DFT results

YAlSe3 in Ama2 was studied in r2SCAN and r2SCAN+rVV10, where its wavenumber of the highest-lying longitudinal polar phonon equals 429 cm^-1.
Within r²SCAN, antifluorite Li2S in Fm-3m is found to have a wavenumber of the highest-lying longitudinal polar phonon of 469 cm^-1.
SrSnN2 in I-42d was studied in r²SCAN, where its wavenumber of the highest-lying longitudinal polar phonon equals 698 cm^-1.
potassium hexaiodotechnetate(IV) in P2_1/c was studied in r2SCAN+rVV10 and HSE06, where its wavenumber of the highest-lying longitudinal polar phonon equals 205 cm^-1.
Within r2SCAN+U and HSE06, Er2Co(SO4)2(TeO3)2 in P-1 is found to have a wavenumber of the highest-lying longitudinal polar phonon of 1227 cm^-1.
zinc tetracyanonickelate in P4_2/mcm was studied in r²SCAN, where its wavenumber of the highest-lying longitudinal polar phonon equals 2247 cm^-1.
Sr2LaWO6 in C2/m was studied in r2SCAN+U and HSE06, where its wavenumber of the highest-lying longitudinal polar phonon equals 707 cm^-1.
FeSi-type osmium monosilicide in P2_13 was studied in r²SCAN, where its wavenumber of the highest-lying longitudinal polar phonon equals 506 cm^-1.
Within r²SCAN, ordered BeTe0.5Se0.5 in P-4m2 is found to have a wavenumber of the highest-lying longitudinal polar phonon of 530 cm^-1.
demicheleite-(I) (BiSI) in Pnma was studied in r2SCAN and r2SCAN+rVV10, where its wavenumber of the highest-lying longitudinal polar phonon equals 299 cm^-1.
BaAs2O6 in C2/c was studied in r²SCAN, where its wavenumber of the highest-lying longitudinal polar phonon equals 957 cm^-1.
Within r²SCAN, K4SnSb2F14 in P-1 is found to have a wavenumber of the highest-lying longitudinal polar phonon of 582 cm^-1.
CaSn2F6 in P-1 was studied in r2SCAN and r2SCAN+rVV10, where its wavenumber of the highest-lying longitudinal polar phonon equals 523 cm^-1.
CuMgVO4 in Cmcm was studied in r²SCAN, where its wavenumber of the highest-lying longitudinal polar phonon equals 903 cm^-1.
ZnAlON in Pmc2_1 was studied in r²SCAN, where its wavenumber of the highest-lying longitudinal polar phonon equals 904 cm^-1.
AgAlCr4S8 in F-43m was studied in r2SCAN and PBEsol+U, where its wavenumber of the highest-lying longitudinal polar phonon equals 419 cm^-1.
Sr2IrTaO6 in C2/m was studied in r²SCAN, where its wavenumber of the highest-lying longitudinal polar phonon equals 766 cm^-1.
CuGaSeS in Cc was studied in r²SCAN, where its wavenumber of the highest-lying longitudinal polar phonon equals 367 cm^-1.
Within r²SCAN, CuZn2AlSe4 in I-42m is found to have a wavenumber of the highest-lying longitudinal polar phonon of 370 cm^-1.
CAS2 in P2_1 was studied in r²SCAN, where its wavenumber of the highest-lying longitudinal polar phonon equals 1162 cm^-1.
Bi4V2O11 in P-1 was studied in r²SCAN, where its wavenumber of the highest-lying longitudinal polar phonon equals 955 cm^-1.
LiAlSi4O10 in P2/c was studied in r²SCAN, where its wavenumber of the highest-lying longitudinal polar phonon equals 1280 cm^-1.
Within r²SCAN, potassium cuprate(III) in Cmcm is found to have a wavenumber of the highest-lying longitudinal polar phonon of 727 cm^-1.
Within r²SCAN, Rb3(B12H12)I in R-3m is found to have a wavenumber of the highest-lying longitudinal polar phonon of 2587 cm^-1.